DFT results

| compound | case | functional | remark | log10 of the reactive uptake coefficient at 300 °C, excluding site blocking by the layer |
|---|---|---|---|---|
| conversion of adsorbed H2O to adsorbed OH plus adsorbed hydrogen on Ru(10-15) covered beforehand by 2.2 TMM per nm² | 1.35 nm² cell, tmm: trimethylenemethane | harmonic transition-state theory on optB88-vdW//rev-vdW-DF2 | the same calculation in rev-vdW-DF2 missed its lab check on clean surfaces' barriers; the layer has a lower arrangement that the search missed; counts from the reactant's rearranged layer; the search may have missed a lower arrangement of the layer; any barrier to entering the layer is left out | -2.1 |
| CH3CH(CH3)OH* dissociation to CH3CH(CH3)O* and H* on the Mo(110) surface at a Cp precoverage of 2.3 nm⁻² | periodic surface cell of 1.75 square nanometres | harmonic transition-state theory on optB88-vdW//rev-vdW-DF2 | the same calculation in rev-vdW-DF2 missed its lab check on clean surfaces' barriers; any barrier to entering the layer is left out; may be too fast, as any rise to the separated fragments isn't counted | 0.0 |